| formula | case | functional | remark | center-to-ligand d_min(B–S) [Å] | longest center-to-ligand B–S distance [Å] | smallest angle between two B–S bonds at the same B atom [°] | θ_max(S–B–S) [°] |
|---|---|---|---|---|---|---|---|
| gaseous B(SH)3⁺ | doublet, cation of: tris(sulfanyl)borane | ωB97X-D3(BJ) | - | 1.733 | 1.846 | 99 | 132 |
| gaseous B(SMe)3⁻ | doublet, anion of: tris(methanethiolato)borane | ωB97X-D3(BJ) | the ion is at best metastable | 1.858 | 1.872 | 115 | 118 |